Al2GaIn3N6 in P3m1, #156, biaxial ε∥ = +1%, (10-10) plane by DFT-PBEsol → strain-induced change in total energy 2.301 meV atom⁻¹, mean in-plane stress σ∥ (positive = tensile) 2.922 GPa